DFT results

crystal  symmetry  system  theory  remark  result  expt.
Ni3SO6  R3  spins alternating (10-10) planes  GGA-PBE  -  maximum atom-resolved spin moment 1.425 Bohr magnetons; ΔE relative to the ferromagnetic (FM) start -30.91 meV per Ni atom  -
CoNiO4  -  sheet, -1% uniaxial strain along a shortest lattice vector  HSE  -  maximum atom-resolved spin moment 1.005 Bohr magnetons  -
FeY<sub>2</sub>NaO<sub>6</sub>  #148  -  PBE0  -  maximum atom-resolved spin moment 2.684 Bohr magnetons  -
Re<sub>3</sub>Gd<sub>2</sub>Ge<sub>2</sub>Si<sub>2</sub>  #14  -  PBE+U  -  maximum atom-resolved spin moment 6.900 Bohr magnetons  -
ilmenite-type NiMnO<sub>3</sub>  -  -2.4% biaxial strain in the (11-20) plane  r²SCAN  -  maximum atom-resolved spin moment 2.668 Bohr magnetons  unstrained NiMnO3 (R-3): ordered moment 2.2 μB (for Mn, neutron diffraction)
spinel FeCrZnO<sub>4</sub>  #74  -  PBE+U  -  maximum atom-resolved spin moment 4.290 Bohr magnetons  -
CoLiCsF<sub>4</sub>  #123  -  HSEsol  not the ground state  maximum atom-resolved spin moment 2.631 Bohr magnetons  -
VNa<sub>2</sub>F<sub>6</sub>  #12  -  GGA-PBE  -  maximum atom-resolved spin moment 0.962 Bohr magnetons; total-energy difference E − E_P-3m1 -23.55 meV atom⁻¹  -